Calculated properties

Calculations on a nickel substitutional on palladium in Zr3PtPd2Al3 [P31m, no. 157] (1 in 6) with HSE06 yield an energy of substitution of 0.88 eV.
With r²SCAN, we obtain for V substituting for Ti (site 1 of 3) in TaTi5C4Si2 [P-3m1] (1 in 20) an energy of substitution of 0.65 eV.
Calculations on an aluminum substitutional on germanium (5-fold site) in LaNiGe3 [I4mm, no. 107] (1 in 15) with TM (remark: doubtful: it includes the strain energy of another functional's geometry) yield an energy of substitution of 0.24 eV.
Calculations on a selenium substitutional on germanium in chalcopyrite cadmium germanium phosphide [I-42d, no. 122] (1 in 8) with r²SCAN yield an energy of substitution of 2.63 eV.
With PBEsol, we obtain for Ga substituting for In (site 2 of 2) in ScIn2CrO6 [R3] (1 in 8) an energy of substitution of -0.42 eV.
With rev-vdW-DF2, we obtain for an iridium substitutional on niobium in 2H-niobium disulfide (1 in 8) (remark: doubtful: it includes the strain energy of another functional's geometry) an energy of substitution of 1.82 eV.
Calculations on an iron substitutional on beryllium (next to 10 Be, 1 Ni and 3 Zn) in Be6NiZn [R-3m, no. 166] (1 in 24) with HSE06 yield an energy of substitution of 0.64 eV.
With PET-MAD-S 1.6 (machine-learned potential), we obtain for a tantalum substitutional on zirconium in 1T-zirconium ditelluride [P-3m1, no. 164] (1 in 9) (remark: doubtful: it includes the strain energy of another functional's geometry) an energy of substitution of 2.19 eV.
Calculations on a palladium substitutional on silver (site 1 of 4) in Ag4Cu3Al [R3m, no. 160] (1 in 16) with r²SCAN yield an energy of substitution of -0.51 eV.
Calculations on Li substituting for Ge in Cu2Sb-type MnAlGe [P4/nmm] (1 in 8) with r²SCAN yield an energy of substitution of 1.16 eV.
Calculations on a rubidium substitutional on potassium in potassium tritelluride [Pnma, no. 62] (1 in 24) with r²SCAN yield an energy of substitution of -0.01 eV.
With HSE06+D3(BJ), we obtain for a chlorine substitutional on selenium in NbSn4S8Se2 [P-3m1, no. 164] (1 in 6) (remark: doubtful: the cells may differ in a second way, such as a distortion that only some of them made, so their differences needn't come from the stated change) an energy of substitution of -0.41 eV.
With r²SCAN, we obtain for a niobium substitutional on tin in SnSi2Ge3 [P21, no. 4] (1 in 4) (remark: doubtful) an energy of substitution of 2.26 eV.
Calculations on Zn substituting for Pt in PtNi2Cu5 [Pbam] (1 in 4) with r²SCAN yield an energy of substitution of -0.14 eV.
With PET-MAD-S 1.6 (machine-learned potential), we obtain for a zinc substitutional on silver in Ba5Ag2Sn [Fmmm, no. 69] (1 in 8) an energy of substitution of 0.28 eV.
With HSE06, we obtain for a palladium substitutional on silver in AgCuAl3 [P-3m1, no. 164] (1 in 8) an energy of substitution of -2.68 eV.
With PBEsol, we obtain for a barium substitutional on strontium (site 2 of 2) in Sr3ScTa2O9 [P-3m1, no. 164] (1 in 6) an energy of substitution of -0.13 eV.
With BEEF-vdW, we obtain for a germanium substitutional on arsenic in ordered Hf0.5Zr0.5AsS [C2, no. 5] (1 in 10) (remark: doubtful: it includes the strain energy of another functional's geometry) an energy of substitution of 0.87 eV.
With PET-OMat-S (machine-learned potential), we obtain for N substituting for C in Ti3PtC2 [P63/mmc] (1 in 16) an energy of substitution of -1.92 eV.
With PBEsol, we obtain for Ca substituting for Sr in Sr3Ta4O12 [Im-3] (1 in 6) an energy of substitution of 0.39 eV.
Calculations on a zinc substitutional on nickel in LaNiP [P63/mmc, no. 194] (1 in 12) with MACE-MPA-0 (machine-learned potential) yield an energy of substitution of 0.67 eV.
With r2SCAN+D3(BJ)-ATM, we obtain for C substituting for N (site 5 of 8) in YSc4In3N8 [Pm] (1 in 16) an energy of substitution of 3.70 eV.
Calculations on a bismuth substitutional on niobium in diniobium carbide [P-3m1, no. 164] (1 in 18) with MS-PBEl (remark: doubtful: it includes the strain energy of another functional's geometry) yield an energy of substitution of 3.98 eV.
Calculations on In substituting for Ga in YRhGa [Pnma] (1 in 8) with vdW-DF (remark: doubtful: it includes the strain energy of another functional's geometry) yield an energy of substitution of 0.61 eV.
With vdW-DF-cx, we obtain for a tin substitutional on silicon in strontium orthosilicate [Fddd, no. 70] (1 in 6) (remark: doubtful: it includes the strain energy of another functional's geometry) an energy of substitution of 5.05 eV.
Calculations on a tungsten substitutional on titanium in TiMo2Si2C5 [R3m, no. 160] (1 in 4) with SevenNet-l3i5 (machine-learned potential) yield an energy of substitution of 1.08 eV.
Calculations on In substituting for Cd (site 2 of 2) in Cd2ZnSe3 [P3m1] (1 in 8) with MACE-MPA-0 (machine-learned potential) yield an energy of substitution of 0.50 eV.
With TM, we obtain for an indium substitutional on zinc in CaZnHf2N4 [Cmcm, no. 63] (1 in 4) (remark: doubtful: it includes the strain energy of another functional's geometry) an energy of substitution of 2.46 eV.
Calculations on As substituting for Si in Zr5Sn3Si [P63/mcm] (1 in 4) with SevenNet-l3i5 (machine-learned potential) yield an energy of substitution of -0.60 eV.
With PBEsol, we obtain for As substituting for O in ZrSiO4 [I41/amd] (1 in 32) an energy of substitution of 9.07 eV.
Calculations on Cd substituting for In (site 2 of 2) in NaScIn2Cl6 [R3] (1 in 8) with r2SCAN+rVV10 (remark: doubtful) yield an energy of substitution of 1.20 eV.
Calculations on a tungsten substitutional on aluminum in chalcopyrite silver aluminium sulfide (1 in 10) with MS0 (remark: doubtful: it includes the strain energy of another functional's geometry) yield an energy of substitution of 5.10 eV.